{"formula": "In4Ga2Se3S3", "case": "ultrathin sheet", "xc": "SCAN", "electron affinity [eV]": 4.5}
{"formula": "rutile WO2", "sg": "P4_2/mnm, tetragonal", "xc": "WC", "density of states within about 0.2 eV of the Fermi level [states/eV per atom]": 0.299}
{"formula": "MoTaS3Se", "sg": "P3m1, trigonal", "case": "As dopant on a Se site (As(Se)), 1 out of 4", "xc": "MACE-MPA-0 (machine-learned potential)", "remark": "doubtful: it includes the strain energy of another functional's geometry", "substitution energy [eV]": 1.1}
{"formula": "In", "sg": "Fm-3m, cubic", "case": "(001) slab, film thickness 7.0 Å", "xc": "PET-MAD-S 1.6 (machine-learned potential)", "surface energy [J/m2]": 0.4, "measured": "In (I4/mmm): mean surface energy 0.63 J/m² (generally measured just below melting point)"}
{"formula": "L12 Fe3Pt", "sg": "Pm-3m, cubic", "xc": "DFT (PBE)", "remark": "doubtful", "mean Fermi velocity [10⁵ m/s]": 3.011}
{"formula": "VSiC2", "sg": "P3m1, trigonal", "case": "(11-20) slab, film thickness 7.8 Å", "xc": "DFT (PBEsol)", "work function [eV]": 4.4}
{"formula": "Ag2GaSn", "sg": "P-6m2, hexagonal", "case": "(11-20) slab, film thickness 8.1 Å", "xc": "DFT (PBE)", "work function [eV]": 4.1}
{"formula": "LiCl", "sg": "Immm", "case": "Cd substituting for Li, under +1.5% of biaxial strain in the (110) plane, 1 in 27", "xc": "PBE0+D4", "calculated widest gap near the Fermi level [eV]": 4.490, "calculated gap between filled and empty levels [eV]": 1.859, "net spin moment of the cell [μB]": 1, "largest spin moment on one atom [μB]": 0.334, "measured": "undoped LiCl (Fm-3m): band gap 9.5 eV (approximate, exciton absorption not clearly separated, optical absorption)"}
{"formula": "Na2SO4-V", "case": "(010) slab, film thickness 4.9 Å", "xc": "PET-MAD-S 1.6 (machine-learned potential)", "surface energy [J/m2]": 0.4}
{"formula": "PtS2", "sg": "P-3m1", "xc": "r²SCAN+rVV10", "remark": "doubtful: it relaxed to a cell whose proportions differ from the given one's by over 8%", "calculated smallest direct gap [eV]": 1.195}
{"formula": "ZrSSe", "sg": "P-6m2, hexagonal", "case": "I dopant on a Se site (I(Se)), 1 out of 8", "xc": "DFT (LDA)", "density of states within about 0.4 eV of the Fermi level [states/eV per atom]": 0.342}
{"formula": "CdAlInTe4", "sg": "I-4", "xc": "DFT (PBE)", "electron effective mass [m_e]": 0.13}